When Hf$_7$ZrC$_8$ [#12] (at p = 10 GPa) is calculated with optB86b-vdW, the DOS within ~0.4 eV of E$_F$ is 0.141 states/eV per atom.

When ReO$_3$ [#182] is calculated with r2SCAN, the DOS within ~0.4 eV of E$_F$ is 0.256 states/eV per atom and the energy relative to the Pm$\bar{3}$m phase is 72.28 meV/atom.

When Ti$_3$Ta$_3$Al$_2$C$_4$ [#156] ((10$\bar{1}$0) in-plane biaxial strain of +0.5%) is calculated with PBEsol, the DOS within ~0.4 eV of E$_F$ is 0.309 states/eV per atom, the strain energy E$_s$ is 0.914 meV/atom and the avg. in-plane stress (+ = tension) is 2.125 GPa.

When NiPtAg$_2$Cu$_4$ [#123] ((001) in-plane biaxial strain of -2.4%) is calculated with PBEsol, the DOS within ~0.4 eV of E$_F$ is 0.406 states/eV per atom, the strain energy E$_s$ is 4.518 meV/atom and the avg. in-plane stress (+ = tension) is -1.882 GPa.